Relaxed structures from a DFT study of the ligand transfer F* + CCl4 → Cl* + CFCl3, which hands Cl to a top Hf atom (originally bonded to 6 F) on HfF4(100)

They can include metastable forms and reference structures, such as a clean host or a free molecule. Learned potentials proposed many of the starting structures, and made any amorphous part.

A slab (CCl4F128Hf32), relaxed in r2SCAN+rVV10 with the first 54 atoms held:
165
Lattice="12.5099 0 0 -3.1301 12.1119 0 0 0 30" pbc="T T F"
F 6.862 3.337 6
F -0.847 4.198 6.009
F -0.958 9.393 6
F 3.844 10.254 6.009
F 12.185 1.041 6.611
F 3.534 3.062 6.595
F 4.365 7.097 6.611
F 8.224 9.118 6.595
F 9.27 5.714 6.898
F 1.45 11.769 6.898
F 7.005 0.626 7.086
F -0.815 6.682 7.086
F 9.272 3.13 7.294
F 1.452 9.186 7.294
Hf 7.364 2.529 7.61
Hf 10.753 4.718 7.566
Hf -0.456 8.585 7.61
Hf 2.933 10.774 7.566
F 1.586 2.205 8.095
F 6.276 8.261 8.095
F 4.196 5.037 8.199
F 8.885 11.093 8.199
F 5.468 2.561 8.308
F 10.158 8.617 8.308
F 11.482 2.902 8.389
F 3.661 8.958 8.389
Hf -0.117 1.059 8.47
Hf 3.429 3.119 8.461
Hf 4.573 7.115 8.47
Hf 8.118 9.175 8.461
F 7.421 4.031 8.985
F -0.319 5.206 9.028
F -0.399 10.087 8.985
F 4.371 11.262 9.028
F 1.973 4.347 9.243
F 6.662 10.404 9.243
F 10.512 0.708 9.254
F 3.602 1.217 9.28
F 8.157 1.512 9.276
F 6.129 6.044 9.302
F 2.691 6.764 9.254
F 8.292 7.274 9.28
F 0.337 7.568 9.277
F -1.691 12.1 9.302
F 9.638 5.04 9.384
F 1.818 11.096 9.384
F 0.243 1.979 10.409
F 4.248 3.604 10.396
Hf 7.881 5.522 10.368
Hf 1.084 5.927 10.354
F 4.932 8.034 10.409
F 8.938 9.661 10.396
Hf 0.06 11.578 10.368
Hf 5.774 11.983 10.354
F 7.161 0.304 11.422
F 6.289 4.601 11.422
F 2.781 5.402 11.411
F -0.671 6.366 11.4
F -1.537 10.654 11.408
F 7.466 11.455 11.413
F 4.669 0.4 11.499
F 2.288 0.92 11.518
F 9.436 1.508 11.525
F 8.664 3.913 11.465
F 0.606 4.207 11.45
F 9.354 6.445 11.499
F 6.979 6.978 11.529
F 1.615 7.57 11.516
F 0.84 9.976 11.469
F 5.303 10.256 11.453
F 0 0.39 12.34
Hf 0.915 2.276 12.33
Hf 4.387 4.429 12.312
F 4.692 6.448 12.345
Hf 5.602 8.325 12.338
Hf 9.07 10.484 12.308
F 2.785 3.083 12.352
F 7.469 9.138 12.377
F 5.169 2.58 12.75
F 11.423 2.57 12.712
F 3.602 8.634 12.704
F 9.852 8.625 12.731
Hf 5.957 0.713 13.116
F 7.553 2.062 13.112
Hf 9.432 2.867 13.133
F 10.339 4.753 13.08
Hf 10.656 6.766 13.1
F -0.271 8.131 13.081
Hf 1.611 8.926 13.131
F 2.507 10.812 13.076
F 0.901 3.617 13.927
F -0.199 5.79 13.912
F 5.571 9.669 13.938
F -2.123 10.815 13.908
F 4.01 0.519 13.974
F 9.722 0.978 14.038
F 1.61 1.226 14.016
F 8.09 4.192 14.008
F 5.686 4.783 13.952
F 3.175 4.909 13.953
F 8.704 6.58 13.981
F 1.923 7.053 14.011
F 0.266 10.229 14.036
F 7.857 10.977 13.97
F 4.455 11.824 13.958
F 6.267 7.269 14.066
F 6.067 1.431 15.048
F 10.193 3.191 15.049
F -1.732 7.49 15.025
Hf 1.443 5.279 15.069
Hf 7.174 5.69 15.098
F 2.376 9.267 15.061
Hf 6.106 11.317 15.082
Hf -0.678 11.748 15.071
F 2.318 3.685 16.045
F 7.021 9.713 16.011
F 0.673 0.004 16.106
F -0.169 4.443 16.138
F 0.503 6.847 16.143
F 8.304 0.756 16.164
F 6.784 3.893 16.164
F 8.94 5.201 16.185
F -1.113 10 16.179
F 4.523 10.439 16.21
F 1.075 11.3 16.19
F 5.428 5.926 16.334
F 2.823 1.185 16.382
F 2.829 6.104 16.352
F 7.557 7.206 16.391
F 7.451 12.1 16.472
Hf 6.884 2.013 16.986
Hf 10.483 4.107 16.984
Hf -0.955 8.077 16.954
F 9.549 8.475 17.006
Hf 2.606 10.197 16.993
F 11.539 2.277 17.138
F 4.875 2.435 17.101
F 0.912 9.003 17.226
F 8.819 2.887 17.262
F 3.501 8.33 17.311
F 6.194 0.082 17.354
F 10.904 6.135 17.357
Hf 12.039 0.437 17.833
Hf 7.645 8.817 17.835
Hf 2.879 2.66 17.854
Hf 4.226 6.519 17.88
F 5.845 7.772 18.026
F 3.882 4.503 18.089
F 8.976 10.563 18.12
F 1.33 1.112 18.372
F 1.362 3.66 18.456
F 6.533 10.202 18.559
F 6.864 2.22 18.848
F -1.04 8.319 18.816
F 10.57 4.044 18.857
F 2.575 10.174 18.873
Cl 1.716 6.615 19
F 8.255 7.901 19.365
F 11.156 0.734 19.456
F 3.605 2.05 19.482
F 4.598 6.386 19.722
C 1.591 6.21 20.857
Cl -0.117 6.001 21.125
Cl 2.48 4.755 21.187
Cl 2.236 7.585 21.709

A slab (CCl4F128Hf32), relaxed in r2SCAN+rVV10 with the first 54 atoms held:
165
Lattice="12.5099 0 0 -3.1301 12.1119 0 0 0 30" pbc="T T F"
F 6.862 3.337 6
F -0.847 4.198 6.009
F -0.958 9.393 6
F 3.844 10.254 6.009
F 12.185 1.041 6.611
F 3.534 3.062 6.595
F 4.365 7.097 6.611
F 8.224 9.118 6.595
F 9.27 5.714 6.898
F 1.45 11.769 6.898
F 7.005 0.626 7.086
F -0.815 6.682 7.086
F 9.272 3.13 7.294
F 1.452 9.186 7.294
Hf 7.364 2.529 7.61
Hf 10.753 4.718 7.566
Hf -0.456 8.585 7.61
Hf 2.933 10.774 7.566
F 1.586 2.205 8.095
F 6.276 8.261 8.095
F 4.196 5.037 8.199
F 8.885 11.093 8.199
F 5.468 2.561 8.308
F 10.158 8.617 8.308
F 11.482 2.902 8.389
F 3.661 8.958 8.389
Hf -0.117 1.059 8.47
Hf 3.429 3.119 8.461
Hf 4.573 7.115 8.47
Hf 8.118 9.175 8.461
F 7.421 4.031 8.985
F -0.319 5.206 9.028
F -0.399 10.087 8.985
F 4.371 11.262 9.028
F 1.973 4.347 9.243
F 6.662 10.404 9.243
F 10.512 0.708 9.254
F 3.602 1.217 9.28
F 8.157 1.512 9.276
F 6.129 6.044 9.302
F 2.691 6.764 9.254
F 8.292 7.274 9.28
F 0.337 7.568 9.277
F -1.691 12.1 9.302
F 9.638 5.04 9.384
F 1.818 11.096 9.384
F 0.243 1.979 10.409
F 4.248 3.604 10.396
Hf 7.881 5.522 10.368
Hf 1.084 5.927 10.354
F 4.932 8.034 10.409
F 8.938 9.661 10.396
Hf 0.06 11.578 10.368
Hf 5.774 11.983 10.354
F 7.159 0.309 11.417
F 6.287 4.601 11.416
F 2.782 5.401 11.415
F -0.67 6.363 11.405
F -1.536 10.657 11.412
F 7.468 11.456 11.414
F 4.663 0.4 11.499
F 2.288 0.924 11.517
F 9.437 1.512 11.521
F 8.666 3.916 11.469
F 0.61 4.204 11.45
F 9.352 6.442 11.508
F 6.979 6.979 11.523
F 1.617 7.563 11.52
F 0.837 9.967 11.456
F 5.302 10.258 11.452
F 0.002 0.391 12.345
Hf 0.916 2.274 12.333
Hf 4.387 4.43 12.314
F 4.694 6.448 12.349
Hf 5.604 8.325 12.335
Hf 9.074 10.484 12.31
F 2.786 3.085 12.365
F 7.471 9.14 12.371
F 5.171 2.577 12.738
F 11.423 2.572 12.715
F 3.603 8.63 12.702
F 9.854 8.626 12.735
F 2.509 10.813 13.048
Hf 5.956 0.714 13.111
F 7.555 2.063 13.106
Hf 9.43 2.868 13.132
F 10.339 4.754 13.092
Hf 10.656 6.767 13.109
F -0.269 8.127 13.084
Hf 1.61 8.928 13.12
F 0.9 3.619 13.928
F 5.697 4.774 13.937
F -0.194 5.789 13.918
F 5.574 9.671 13.932
F -2.125 10.816 13.918
F 4.02 0.519 13.987
F 9.727 0.973 14.023
F 1.614 1.221 14.024
F 8.089 4.19 14.016
F 3.179 4.916 13.971
F 8.712 6.588 13.999
F 1.923 7.056 14.037
F 0.261 10.24 14.012
F 7.862 10.972 13.97
F 4.452 11.825 13.953
F 6.289 7.275 14.053
F 6.07 1.449 15.038
F -1.719 7.486 15.035
F 2.367 9.29 15.028
F 10.179 3.184 15.055
Hf 1.438 5.272 15.078
Hf 7.167 5.692 15.102
Hf 6.109 11.319 15.069
Hf -0.67 11.742 15.083
F 2.302 3.663 16.042
F 7.028 9.709 16.008
F 8.313 0.775 16.144
F -0.18 4.429 16.135
F -2.449 12.094 16.128
F 6.767 3.907 16.186
F 8.928 5.208 16.192
F 5.407 5.969 16.234
F 0.506 6.824 16.169
F -1.094 9.977 16.182
F 4.546 10.456 16.193
F 1.072 11.271 16.197
F 2.823 1.172 16.404
F 2.802 6.064 16.437
F 7.517 7.199 16.445
F 7.45 12.099 16.461
Hf 6.879 2.004 16.974
Hf 10.471 4.108 16.982
Hf -0.94 8.064 16.973
F 9.553 8.46 17.03
Hf 2.633 10.165 16.971
F 11.519 2.273 17.131
F 4.877 2.43 17.108
F 3.568 8.293 17.087
F 6.191 0.065 17.314
F 8.802 2.898 17.273
F 0.947 8.973 17.256
F 10.894 6.122 17.358
Hf 12.023 0.439 17.829
Hf 7.637 8.823 17.836
Hf 2.881 2.677 17.863
Hf 4.221 6.522 17.851
F 3.922 4.503 18.076
F 5.79 7.795 18.139
F 8.968 10.561 18.119
F 1.28 1.197 18.366
F 1.451 3.765 18.51
F 6.527 10.213 18.552
F 6.88 2.126 18.846
F -1.007 8.27 18.835
F 2.739 10.098 18.84
F 10.578 4.021 18.857
F 6.006 5.511 19.094
F 11.112 0.715 19.442
F 8.256 7.927 19.376
F 3.607 1.974 19.457
Cl 3.001 6.872 19.785
Cl 8.094 4.749 20.296
C 6.431 5.217 20.457
Cl 5.404 3.935 21.01
Cl 6.222 6.68 21.375

A slab (CCl4F128Hf32), relaxed in r2SCAN+rVV10 with the first 54 atoms held:
165
Lattice="12.5099 0 0 -3.1301 12.1119 0 0 0 30" pbc="T T F"
F 6.862 3.337 6
F -0.847 4.198 6.009
F -0.958 9.393 6
F 3.844 10.254 6.009
F 12.185 1.041 6.611
F 3.534 3.062 6.595
F 4.365 7.097 6.611
F 8.224 9.118 6.595
F 9.27 5.714 6.898
F 1.45 11.769 6.898
F 7.005 0.626 7.086
F -0.815 6.682 7.086
F 9.272 3.13 7.294
F 1.452 9.186 7.294
Hf 7.364 2.529 7.61
Hf 10.753 4.718 7.566
Hf -0.456 8.585 7.61
Hf 2.933 10.774 7.566
F 1.586 2.205 8.095
F 6.276 8.261 8.095
F 4.196 5.037 8.199
F 8.885 11.093 8.199
F 5.468 2.561 8.308
F 10.158 8.617 8.308
F 11.482 2.902 8.389
F 3.661 8.958 8.389
Hf -0.117 1.059 8.47
Hf 3.429 3.119 8.461
Hf 4.573 7.115 8.47
Hf 8.118 9.175 8.461
F 7.421 4.031 8.985
F -0.319 5.206 9.028
F -0.399 10.087 8.985
F 4.371 11.262 9.028
F 1.973 4.347 9.243
F 6.662 10.404 9.243
F 10.512 0.708 9.254
F 3.602 1.217 9.28
F 8.157 1.512 9.276
F 6.129 6.044 9.302
F 2.691 6.764 9.254
F 8.292 7.274 9.28
F 0.337 7.568 9.277
F -1.691 12.1 9.302
F 9.638 5.04 9.384
F 1.818 11.096 9.384
F 0.243 1.979 10.409
F 4.248 3.604 10.396
Hf 7.881 5.522 10.368
Hf 1.084 5.927 10.354
F 4.932 8.034 10.409
F 8.938 9.661 10.396
Hf 0.06 11.578 10.368
Hf 5.774 11.983 10.354
F 7.162 0.31 11.425
F 6.288 4.599 11.414
F 2.78 5.4 11.415
F -0.67 6.363 11.403
F -1.536 10.659 11.412
F 7.468 11.457 11.413
F 4.665 0.4 11.5
F 2.289 0.926 11.516
F 9.436 1.511 11.521
F 8.669 3.911 11.461
F 0.609 4.204 11.451
F 9.352 6.441 11.508
F 6.979 6.978 11.524
F 1.618 7.562 11.522
F 0.835 9.968 11.459
F 5.301 10.258 11.451
F 0.003 0.391 12.344
Hf 0.916 2.274 12.333
Hf 4.387 4.43 12.313
F 4.692 6.449 12.345
Hf 5.603 8.327 12.334
Hf 9.073 10.484 12.31
F 2.787 3.086 12.367
F 7.47 9.139 12.37
F 5.171 2.577 12.742
F 11.424 2.569 12.719
F 3.602 8.631 12.703
F 9.857 8.627 12.73
Hf 5.953 0.713 13.118
F 7.554 2.062 13.123
Hf 9.431 2.867 13.129
F 10.346 4.753 13.089
Hf 10.659 6.768 13.106
F -0.268 8.127 13.081
Hf 1.61 8.928 13.124
F 2.505 10.812 13.051
F 0.9 3.619 13.929
F 5.696 4.78 13.927
F -0.193 5.791 13.92
F 5.573 9.671 13.931
F -2.126 10.817 13.919
F 4.014 0.514 13.986
F 9.723 0.968 14.022
F 1.614 1.223 14.025
F 8.092 4.212 13.98
F 3.178 4.918 13.974
F 8.716 6.601 13.994
F 1.923 7.057 14.043
F 6.288 7.278 14.049
F 0.259 10.232 14.024
F 7.86 10.972 13.968
F 4.444 11.821 13.966
F 6.057 1.439 15.049
F -1.72 7.493 15.034
F 2.372 9.289 15.032
F 10.163 3.18 15.056
Hf 1.436 5.27 15.08
Hf 7.175 5.694 15.084
Hf 6.108 11.316 15.075
Hf -0.674 11.743 15.087
F 2.305 3.663 16.046
F 7.035 9.708 16.002
F 6.774 3.883 16.13
F -0.184 4.424 16.132
F -2.449 12.107 16.128
F 8.31 0.77 16.151
F 8.926 5.205 16.179
F 5.409 5.956 16.218
F 0.503 6.821 16.171
F -1.11 9.98 16.19
F 4.547 10.442 16.204
F 1.062 11.266 16.201
F 2.834 1.176 16.408
F 7.519 7.198 16.436
F 2.793 6.062 16.451
F 7.453 12.101 16.458
Hf 6.88 2 16.984
Hf 10.465 4.108 16.985
Hf -0.943 8.063 16.972
Hf 2.626 10.167 16.975
F 11.511 2.275 17.141
F 4.885 2.453 17.144
F 3.528 8.282 17.128
F 9.55 8.447 17.053
F 6.181 0.062 17.302
F 8.789 2.904 17.276
F 10.89 6.12 17.349
F 0.936 8.974 17.251
Hf 12.019 0.438 17.834
Hf 4.242 6.517 17.839
Hf 7.636 8.829 17.841
Hf 2.869 2.676 17.873
F 3.878 4.514 18.106
F 5.785 7.825 18.097
F 8.981 10.562 18.121
F 1.282 1.183 18.371
F 1.419 3.747 18.503
F 6.536 10.243 18.523
F -0.999 8.252 18.837
F 2.708 10.111 18.846
F 6.918 2.051 18.862
F 10.545 4.035 18.858
Cl 6.613 5.195 18.902
F 11.112 0.722 19.447
F 8.201 7.96 19.418
F 3.595 1.998 19.477
Cl 3.315 6.87 19.928
C 6.636 4.976 20.764
Cl 5.351 3.902 21.211
Cl 8.214 4.379 21.168
F 6.441 6.185 21.265
